Task: estimate the HSE06@PBE result for a 2D sheet of Mo$_2$SSe$_3$ (space group P2/m) (2-layer).
Answer: electron affinity (EA) 3.49 eV

Q: What does LDA give for a 2D sheet of epsilon-InSe (space group P-6m2) (layer number N = 1)?
A: The conduction-band effective mass is 0.17 mₑ.

Q: What does r2SCAN give for a Sb atom occupying a Sn lattice site (Sb$_\text{Sn}$) in Sn$_2$CGe (space group P-4m2) (1 of 16 replaced)?
A: The electronic density of states near the Fermi level (within about 0.4 eV) is 0.147 states/eV per atom.

Task: estimate the PBE result for Ru substituting for Co in TiCoSi (space group P-62m) (16.7% Ru).
Answer: electronic density of states near the Fermi level (within about 0.4 eV) 0.673 states/eV per atom, spin polarization P close to the Fermi level 0.87 % and largest on-site spin moment 0.132 Bohr magnetons

Task: estimate the PBEsol result for a 2D sheet of B$_2$PN (remark: doubtful: the cell and its end members may not have kept one structure).
Answer: mixing enthalpy ΔH$_{mix}$ with respect to BN and BP in the same 2D structure 401.8 meV/atom

Task: estimate the PBEsol result for Cs$_3$KF$_4$ (space group Pm-3m).
Answer: E$_{form}$ -2.64 eV atom⁻¹

Task: estimate the PBEsol result for W$_3$AlC$_2$ (space group P6$_3$/mmc).
Answer: electronic density of states near the Fermi level (within about 0.4 eV) 0.627 states/eV per atom

Q: What does PBE+D3(BJ) give for Janus PtSSe?
A: The cell length a is 3.677 angstrom, the c lattice constant is 4.709 angstrom, the crystallographic density D$_x$ is 9.220 g/cm^3, the mean nearest-neighbour distance is 2.450 angstrom and the average interlayer spacing is 4.709 angstrom.

Q: What does PBEsol give for a neutral Al interstitial (Al$_\text{i}$) in Zr$_4$Al$_2$CN (space group P-3m1) (32 atoms/cell)?
A: The largest host-atom relaxation distance is 1.808 angstrom.

Q: What does LAK give for Hf$_3$ZrS$_8$ (space group P2/m)?
A: The theoretical electronic band gap is 1.27 eV.

Task: estimate the PBE result for InGa$_3$N$_2$As$_2$ (space group Pm).
Answer: electronic density of states near the Fermi level (within about 0.4 eV) 0.072 states/eV per atom and mixing enthalpy with respect to Pmn21 In$_2$NAs and Pmn21 Ga$_2$NAs -31.47 meV/atom

Task: estimate the MACE-MPA-0+D3(BJ) (machine-learned potential) result for Mg2Zn5CdO8 (space group Pm).
Answer: Hill-averaged shear modulus G$_H$ 36.40 GPa, Young's modulus E in the Hill approximation 99.52 GPa, maximum zone-centre vibrational frequency of the computational cell 589.3 cm-1, mixing enthalpy with respect to Pm MgZn$_3$O$_4$ and Pm MgCd$_3$O$_4$ 11.30 meV/atom, Poisson's ratio (Voigt–Reuss–Hill average) 0.367 and longitudinal wave velocity of the polycrystalline aggregate 5.840 km s⁻¹

Task: estimate the PW91 result for Pb$_5$S$_4$Se (space group C2/m).
Answer: theoretical min. direct gap 0.398 eV

Task: estimate the SevenNet-0 (machine-learned potential) result for Bi$_2$ScTiO$_6$ (space group R3).
Answer: Hill-averaged shear modulus G$_H$ 36.41 GPa, Young's modulus E in the Hill approximation 97.15 GPa, maximum zone-centre vibrational frequency of the computational cell 578.3 cm-1, Poisson's ratio (Voigt–Reuss–Hill average) 0.334, longitudinal wave velocity of the polycrystalline aggregate 4.415 km s⁻¹ and isotropic aggregate V$_S$ 2.203 km s⁻¹

Task: estimate the HSE06 result for the (110) surface of CdO (space group F-43m) (7.3 Å film).
Answer: electron affinity (EA) 4.85 eV

Q: What does PBE give for the (001) surface of Co2AlBi (space group P21) (10.0 Å film)?
A: The surface energy per unit area is 0.75 J/m2.

Task: estimate the PBE0@PBE result for the (100) surface plane of YTeF (space group P4/nmm) (thickness t = 6.1 Å).
Answer: theoretical electronic band gap 2.76 eV

Task: estimate the r2SCAN result for a neutral Sn interstitial in Ge3Sn (space group P-4m2) (32-atom cell).
Answer: electronic density of states near the Fermi level (within about 0.4 eV) 0.103 states/eV per atom

Q: What does PBE+D3 give for Sn$_4$Se$_5$S$_3$ (space group Cm)?
A: The theoretical electronic band gap is 0.59 eV.

When Cu (Fm-3m) is measured, the mean surface energy is 1.73 J/m².
Task: estimate the WC result for the (001) surface plane of Cu (space group Fm-3m) (thickness t = 3.6 Å) (remark: doubtful: it includes the strain energy of another functional's geometry).
Answer: surface energy per unit area 1.81 J/m2

Q: What does PBE+D3(BJ) give for a neutral N-site vacancy (V$_\text{N}$) (site 2 of 4) in Ge$_3$Si$_3$N$_8$ (space group C2) (28-atom supercell, referenced to the pure elements) (remark: doubtful: it includes the strain energy of another functional's geometry)?
A: The energy of formation is 3.17 eV.

Q: What does r2SCAN give for an Al atom occupying a Si lattice site (Al$_\text{Si}$) (site 2 of 2) in RuNiSi$_2$ (space group Pmn2$_1$) (25% Al doping)?
A: The cell length a is 3.022 angstrom, the unit-cell parameter b is 5.553 angstrom, the c lattice constant is 6.202 angstrom, the average nearest-neighbor distance at the 8-coordinate dopant site is 2.514 angstrom and the change in cell volume per atom is 2.013 %.

Q: What does PBE give for a neutral S antisite on the Sn site (S$_\text{Sn}$) (next to 3 Se) in Sn$_2$Ge$_2$SSe$_3$ (space group R3m) (32-atom supercell, referenced to the pure elements)?
A: The energy of formation is 1.85 eV.

Task: estimate the vdW-DF-cx result for YGa$_2$ (space group P6/mmm).
Answer: electronic density of states near the Fermi level (within about 0.4 eV) 0.458 states/eV per atom